Within HSE06 with r2SCAN's spin-orbit shift, a bilayer with BiOCl on top of SiH is found to have a calculated energy gap of SiH of 2.91 eV and a calculated energy gap of BiOCl of 3.51 eV.
a bilayer with InOCl on top of GaS was studied in r2SCAN+rVV10, where its Eb equals 10.0 meV/Å^2, its van der Waals gap equals 3.34 Å and its interface dipole barrier equals -0.0187 eV.
NbP(101) deposited on CaNb₂O₄(010) was studied in r2SCAN+rVV10, where its closest atomic contact across the interface equals 2.77 Å and its potential step due to the interface dipole equals 2.93 eV.
Au(111) deposited on Th₃N₄(0001) was studied in r2SCAN+rVV10, where its closest atomic contact across the interface equals 2.30 Å and its potential step due to the interface dipole equals 1.31 eV.
TaN(10-10) [P-62m] deposited on Ni₂Si(100) was studied in r2SCAN+rVV10, where its interfacial work of separation equals 3.74 J/m2, its closest atomic contact across the interface equals 1.86 Å and its contact potential Vc equals -0.726 eV.
MgAl₂O₄(110)/Cu₃NbS₄(110) was studied in r2SCAN+rVV10 with HSE06 band edges, where its VBM of MgAl₂O₄ relative to Cu₃NbS₄ equals -1.77 eV and its CBM of MgAl₂O₄ relative to Cu₃NbS₄ equals 2.93 eV.
Pt(111) deposited on Bi₂O₂Se(101), coincidence cell 4 was studied in r2SCAN+rVV10, where its closest atomic contact across the interface equals 2.25 Å and its potential step due to the interface dipole equals 1.90 eV.
Within r2SCAN+rVV10, NaErS₂(0001) deposited on Ag₃PSe₄(010) is found to have an interfacial work of separation of 0.369 J/m2, a closest atomic contact across the interface of 3.07 Å and a potential step due to the interface dipole of -1.09 eV.
Sc₃InN(100)/ScAlN₂(010) [wurtzite (10-10)] was studied in r2SCAN+rVV10 with HSE06 band edges (remark: this method failed a lab check: a barrier's change between two metals on one substrate), where its Schottky barrier height for electrons equals 1.35 eV and its Schottky barrier height for holes equals 2.86 eV.
Within r2SCAN+rVV10, RbLuSe₂(0001) deposited on CuInSe₂(110), coincidence cell 2 is found to have an interfacial work of separation of 0.319 J/m2, a closest atomic contact across the interface of 3.39 Å and a potential step due to the interface dipole of -3.03 eV.
Within HSE06 with r2SCAN's spin-orbit shift, a bilayer with LaOI on top of SnSe₂ is found to have a calculated energy gap of SnSe₂ of 1.45 eV and a calculated energy gap of LaOI of 4.50 eV.
a HfIr/Al₂O₃ stack was studied in r2SCAN meta-GGA (remark: a learned potential made the glass; this method failed a lab check: effective work function on HfO₂), where its Φm,eff equals 4.09 eV.
Within r2SCAN+rVV10, rhombohedral GeTe(11-20) deposited on PbSe(110) is found to have an interfacial work of separation of 0.905 J/m2, a closest atomic contact across the interface of 2.63 Å and a potential step due to the interface dipole of 0.586 eV.
Within r2SCAN meta-GGA, a PtSi contact on Si(100), with Al segregated at the interface is found to have an interface energy per unit area of 0.633 J/m2.
R-3m RbLuSe2(11-20) on P63/mmc Mg3BN3(10-10), fit 2 was studied in r2SCAN+rVV10 with HSE06 band edges, where its VBM of RbLuSe₂ relative to Mg₃BN₃ equals 0.196 eV and its CBM of RbLuSe₂ relative to Mg₃BN₃ equals 0.272 eV.
GaSb(110) deposited on La₂Hf₂O₇(110) was studied in r2SCAN+rVV10, where its interfacial work of separation equals 0.501 J/m2, its closest atomic contact across the interface equals 1.89 Å and its potential step due to the interface dipole equals 1.37 eV.